CeScSi (space group I4/mmm) by r²SCAN (remark: doubtful: the cell isn't fully relaxed) -> energy of formation -0.6 eV/atom